DFT results

compound	symmetry	theory	result
La8Bi5Sb	I-4	r2SCAN+rVV10	saturation magnetisation μ_0M_s 0.12 T; spin polarisation at the Fermi level -18 %
Ba4ScNb3O12	Im-3m	r2SCAN	saturation magnetisation μ_0M_s 0.025 T; spin polarisation at the Fermi level 13 %
NaYPuBr6	P-31c	r2SCAN+rVV10	saturation magnetisation μ_0M_s 0.24 T
Cu2Fe3PdO8	R-3m	r2SCAN+U	saturation magnetisation μ_0M_s 1.07 T; spin polarisation at the Fermi level 100 %
Y2TaPt4Ga3	P-4m2	r2SCAN	saturation magnetisation μ_0M_s 0.039 T; spin polarisation at the Fermi level 4 %
MgPuF6	C2/m	r2SCAN+U	saturation magnetisation μ_0M_s 0.35 T
Li2Ni(PO4)2	Cm	r2SCAN+U	saturation magnetisation μ_0M_s 0.34 T; spin polarisation at the Fermi level -98 %
Rb2Pu3O8(SeO3)2	P-1	r2SCAN	saturation magnetisation μ_0M_s 0.19 T
RbTiCl4	C2/c	r2SCAN+U+rVV10	saturation magnetisation μ_0M_s 0.065 T
Ti12PdZn3	P4/mmm	r2SCAN	saturation magnetisation μ_0M_s 0.069 T; spin polarisation at the Fermi level 2 %
Ca3TaO6	C2/m	r2SCAN	saturation magnetisation μ_0M_s 0.085 T; spin polarisation at the Fermi level -100 %
BaCaNiF6	P-31c	r2SCAN+U	saturation magnetisation μ_0M_s 0.15 T
Eu4Ge3Si	Pmm2	r2SCAN	saturation magnetisation μ_0M_s 1.61 T; spin polarisation at the Fermi level 80 %
Sc3AgN	Pm-3m	r2SCAN	saturation magnetisation μ_0M_s 0.16 T; spin polarisation at the Fermi level -62 %
Eu3Sc2Sb3O14	Cm	r2SCAN	saturation magnetisation μ_0M_s 0.81 T; spin polarisation at the Fermi level 98 %
Y2VCo16	R3m	r2SCAN	saturation magnetisation μ_0M_s 1.18 T; spin polarisation at the Fermi level -52 %
CoSeS	P2_13	r2SCAN	saturation magnetisation μ_0M_s 0.25 T; spin polarisation at the Fermi level 100 %
Mn4SbSe8	R-3m	r2SCAN	saturation magnetisation μ_0M_s 0.56 T; spin polarisation at the Fermi level 100 %
FeCoAlGe	P4mm	r2SCAN	saturation magnetisation μ_0M_s 0.095 T; spin polarisation at the Fermi level 26 %
TiV2	P63/mmc	r2SCAN	saturation magnetisation μ_0M_s 0.24 T; spin polarisation at the Fermi level -41 %
CaCrF4	I4/mcm	r2SCAN+U	saturation magnetisation μ_0M_s 0.60 T
Rb2Np3RuO12	P-1	r2SCAN+U	saturation magnetisation μ_0M_s 0.11 T
Ba3PaF10	Cmcm	r2SCAN	saturation magnetisation μ_0M_s 0.049 T
RbMgNpBr6	P-31c	r2SCAN+rVV10	saturation magnetisation μ_0M_s 0.14 T